{"compound": "GeSb2Se2Te2", "system": "v_Ge (q = 0) in a sheet, 28-atom cell, from the pure elements", "method": "MACE-MPA-0 (machine-learned potential)", "remark": "doubtful: it includes the strain energy of another functional's geometry", "formation enthalpy [eV]": 0.70}
{"compound": "C15 TaV2", "space_group": "Fd-3m", "method": "r²SCAN", "DOS within ~0.4 eV of E_F [states/eV per atom]": 1.383}
{"compound": "BiSbSeTe2", "space_group": "R3m, rhombohedral", "method": "PBE+D3(BJ)", "mean atomic volume [A^3/atom]": 30.6}
{"compound": "ScTaO4", "space_group": "Cmc21", "method": "GGA-PBEsol", "highest phonon frequency at q = 0 for the cell used in the calculation [1/cm]": 960.2}
{"compound": "FeNi2", "space_group": "I4/mmm, tetragonal", "method": "MACE-MPA-0 (machine-learned potential)", "elastic constant C44 [GPa]": 116.8}
{"compound": "3R-LaCuO2", "system": "La_Cu (q = 0), 32-atom cell, from the pure elements", "method": "MACE-MPA-0 (machine-learned potential)", "formation enthalpy [eV]": -1.09}
{"compound": "In3GaS4", "space_group": "P3m1", "method": "PBE+D3(BJ)", "unit cell dimension a [Å]": 3.802, "unit-cell parameter c [Å]": 16.13}
{"compound": "LiIrGa2", "space_group": "Fm-3m, cubic", "method": "SCAN", "DOS within ~0.4 eV of E_F [states/eV per atom]": 0.367}
{"compound": "VCo3N", "space_group": "Pm-3m, cubic", "method": "GGA-PBEsol", "magnetization M [Bohr magnetons per atom]": 0.89}
{"compound": "NaLi3Nb4O12", "space_group": "R3, rhombohedral", "method": "rSCAN", "CBM effective mass [m_e]": 1.52}
{"compound": "ZnAl2O4 spinel", "space_group": "Fd-3m", "system": "neutral Zn vacancy, 28-atom cell", "method": "LDA", "M_tot per cell [Bohr magnetons]": 2, "highest spin magnetic moment among all atomic sites [Bohr magnetons]": 0.419}
{"compound": "Na2ClBr", "space_group": "R-3m, rhombohedral", "system": "(11-20)-oriented surface, 15.9 Å film", "method": "GGA-PBE", "remark": "doubtful: it includes the strain energy of another functional's geometry", "surface energy γ [J/m²]": 0.26}
{"compound": "tetragonal sodium tetrahydridoborate", "space_group": "P42/nmc, tetragonal", "system": "(001)-oriented surface, 14.5 Å film", "method": "HSE", "calculated E_g (direct) [eV]": 6.929}
{"compound": "BiSb3Se2Te4", "space_group": "Cm, monoclinic", "system": "two-dimensional structure, 1 layer", "method": "PBEsol+D3(BJ)", "calculated band gap [eV]": 0.74}
{"compound": "Cs2KRbS6", "space_group": "Cm, monoclinic", "method": "HSE06@PBE", "calculated band gap [eV]": 2.47}
{"compound": "Ni2TlS2", "space_group": "I4/mmm, tetragonal", "system": "(101)-oriented surface, 7.1 Å film", "method": "r²SCAN", "DOS within ~0.2 eV of E_F [states/eV per atom]": 0.828}
{"compound": "NaBaPbReO6", "space_group": "F-43m, cubic", "method": "MACE-MPA-0 (machine-learned potential)", "mean atomic volume [A^3/atom]": 14.5}
{"compound": "Bi4Se5S", "space_group": "Pm, monoclinic", "method": "PBE+D3(BJ)", "modulus of rigidity (Hill average) [GPa]": 23.44, "VRH Young's modulus [GPa]": 58.22, "energy relative to the composition-weighted average of Bi2Se3 and Bi2S3 in their R-3m forms [meV/atom]": 5.605}
{"compound": "LaPd2Sb2", "space_group": "P4/nmm", "system": "(100) surface, 9.3 Å film", "method": "GGA-PBE", "remark": "doubtful", "DOS within ~0.2 eV of E_F [states/eV per atom]": 0.480}
{"compound": "beta-PtAl", "system": "(110)-oriented surface, 10.9 Å film", "method": "GGA-PBE", "surface energy γ [J/m²]": 0.98}
{"compound": "wurtzite aluminium arsenide", "system": "(11-20)-oriented surface, 6.0 Å film", "method": "RPBE", "E_vac − E_VBM [eV]": 5.24, "experiment": "AlAs (F-43m): ionisation energy 6 eV"}
{"compound": "TaNbN", "space_group": "P4/nmm, tetragonal", "system": "(100)-oriented surface, 7.8 Å film", "method": "GGA-PBE", "DOS within ~0.2 eV of E_F [states/eV per atom]": 0.757}
{"compound": "alpha-divanadium pentoxide", "system": "two-dimensional structure, 1 layer", "method": "HSEsol", "calculated band gap [eV]": 3.66, "experiment": "bulk V2O5 (Pmmn): band gap 2.24 eV (single crystal)"}
{"compound": "Al5PAs3Sb", "space_group": "R3m, rhombohedral", "system": "(11-20)-oriented surface, 6.0 Å film", "method": "PET-MAD-S 1.6 (machine-learned potential)", "surface energy γ [J/m²]": 0.81}
{"compound": "Mo4SSe7", "space_group": "P3m1, trigonal", "system": "Mo_i (q = 0), 36-atom cell, from the pure elements", "method": "r2SCAN+rVV10", "formation enthalpy [eV]": 4.24}
{"compound": "CaZrCo4Si4", "space_group": "C2/m", "system": "(010) surface, 7.6 Å film", "method": "GGA-PBEsol", "DOS within ~0.2 eV of E_F [states/eV per atom]": 0.690}
{"compound": "Bi2Sb2Se3Te3", "space_group": "Cm, monoclinic", "system": "two-dimensional structure, 2 layers", "method": "PBE+D3", "remark": "doubtful", "E_vac − E_VBM [eV]": 5.29}
{"compound": "rock-salt baria", "system": "(001)-oriented surface, 8.2 Å film", "method": "HSE06@PBE", "E_vac − E_VBM [eV]": 4.25, "experiment": "BaO (Fm-3m): ionisation energy 5 eV (photoemission threshold)"}
{"compound": "SrNiO2", "space_group": "Cmcm, orthorhombic", "system": "(001)-oriented surface, 7.4 Å film", "method": "GGA-PBEsol", "highest spin magnetic moment among all atomic sites [Bohr magnetons]": 1.135}
{"compound": "RuFeCl6", "space_group": "R3, rhombohedral", "system": "two-dimensional structure, 2 layers", "method": "GGA-PBE", "E_vac − E_F [eV]": 6.25}
{"compound": "cotunnite-type calcium dihydride", "space_group": "Pnma, orthorhombic", "system": "(010)-oriented surface, 3.6 Å film", "method": "r²SCAN", "E_vac − E_VBM [eV]": 5.74}
{"compound": "NbMo3C2N2", "space_group": "P3m1", "method": "GGA-PBE", "DOS within ~0.4 eV of E_F [states/eV per atom]": 0.298}